{"formula": "CrB4", "sg": "Immm", "case": "-1.6% uniaxial strain along [100]", "xc": "MACE-MPA-0 (machine-learned potential)", "min. optical phonon freq. at Γ (imag. as negative) [cm^-1]": 374.1}
{"formula": "Zr6N", "sg": "P-31m", "xc": "r2SCAN-L", "mean density of states in a window of roughly ±0.2 eV centred on EF [states/eV per atom]": 0.854}
{"formula": "CuSbN2", "sg": "I-42d", "xc": "GAM", "G_Hill [GPa]": 48.05, "isotropic Young's modulus in the Voigt–Reuss–Hill (VRH) scheme [GPa]": 124.8, "elastic stiffness c11 [GPa]": 135.2, "elastic stiffness c12 [GPa]": 77.49, "elastic stiffness c13 [GPa]": 86.44, "elastic stiffness c33 [GPa]": 164.5}
{"formula": "HfVInC", "sg": "P-3m1", "xc": "MS-PBEl", "calculated bandgap [eV]": 0.00}
{"formula": "KMgBN2", "sg": "I-4m2", "xc": "PBEsol", "min. optical phonon freq. at Γ (imag. as negative) [cm^-1]": -179.5, "ε∞ (isotropic average)": 3.346, "static refractive index n(0) averaged over directions": 1.829}
{"formula": "Al5AsSb4", "sg": "R3m", "xc": "LDA", "hole effective mass (harmonic mean over directions) [m₀]": 0.174}
{"formula": "WSe3", "sg": "Pm-3m", "case": "+2.4% biaxial strain in the (001) plane", "xc": "SOGGA11", "remark": "doubtful: the k-mesh, or the interpolation on it, may be too coarse; without LO-TO splitting", "top zone-centre optical mode [cm^-1]": 227}
{"formula": "MgRuO4", "sg": "Pnc2", "xc": "HSE06", "remark": "doubtful: it relaxed to a cell whose proportions differ from the given one's by over 8%", "average volume per atom [Å3/atom]": 10.6}
{"formula": "HfGeS2", "sg": "R-3m", "xc": "r2SCAN", "min. optical phonon freq. at Γ (imag. as negative) [cm^-1]": 45.66}
{"formula": "spinel GeSi2N4", "case": "at 2.5 GPa", "xc": "DD-r2SCANH", "calculated direct band gap [eV]": 5.292}
{"formula": "Ti2C", "sg": "R-3m", "xc": "r2SCAN", "mass density [g/cm^3]": 4.512, "nearest-neighbor distance averaged over all atoms [Å]": 2.113, "a-axis length [Å]": 3.082, "c-axis length [Å]": 14.46, "mean Ti-site bond distance (CN = 3) [Å]": 2.113}
{"formula": "Zr2Zn2GaGe", "sg": "P-6m2", "xc": "PET-OMAD-S (machine-learned potential)", "min. optical phonon freq. at Γ (imag. as negative) [cm^-1]": 76.07}
{"formula": "ZrSiO4", "sg": "P4/nbm", "measured": "ZrSiO4 (zircon, I41/amd): formation enthalpy -2033.4 kJ/mol, or -3.5125 eV/atom", "xc": "PBEsol", "E_form [eV per atom]": -3.11}
{"formula": "AgIn2AsS2", "sg": "I-4m2", "xc": "PET-MAD-S 1.6 (machine-learned potential)", "remark": "without LO-TO splitting", "top zone-centre optical mode [cm^-1]": 287}
{"formula": "AuCuHgSiS4", "sg": "I-4", "xc": "HISS+SOC", "average volume per atom [Å3/atom]": 20.3}
{"formula": "BaO3", "sg": "Aea2", "xc": "HSE06", "vt (polycrystal) [km/s]": 1.863, "θD from the mean sound velocity [K]": 242.8}